Compound, Symmetry, System, Theory, Remark, Result, measured
Ga1 In3 N4, Cm, "neutral V(N) center (site 3 of 8), supercell size: 32 atoms", r2SCAN+D3(BJ)-ATM, -, calculated max. energy gap near EF 1.111 eV; calculated ε(lowest unoccupied) − ε(highest occupied) 0.000 eV, -
Sc2 Se3(010), P2_1/m, 9.5 Å thick, HSE03, -, calculated minimum direct energy gap 1.998 eV, bulk Sc2 Se3 (Fddd): band gap = 2.13 eV
monoclinic LaTaO4, -, "W(Ta) center, substitution level 1/4", PBEsol, doubtful, substitutional energy 3.41 eV, -
Pd3Au, I4/mmm, "(100) surface, 9.8 Å film", r2SCAN, -, surface energy 1.62 J m-2, -
Cd1 S3 Te1 Zn3, R3m, "neutral Te(Zn) center, 32-atom supercell, elemental reference states", LDA, doubtful: it includes the strain energy of another functional's geometry, E_f 2.87 eV, -
AgGaTe2, I-42d, "Se substituting for Ag, 1 in 8", r2SCAN, -, c lattice constant 12.14 Å; change in average atomic volume 0.537 %, -
Ba1 Hf4 S8, R-3m, "N(S) center (site 2 of 2), substitution level 1/16", r2SCAN, doubtful, substitutional energy 0.08 eV, -
Ca2 Hg1 I4, R-3m, "free-standing 2D crystal, 2-layer", r2SCAN, -, ionization energy 6.29 eV, -